First-principles data

TPSSh run on GaAlB2P4 in Cm finished: calculated E_g (direct) = 1.624 eV
PBE0 run on BiSAt in P2_1/m, No. 11, [100] axis strained uniaxially by +3% finished: calculated E_g (direct) = 2.758 eV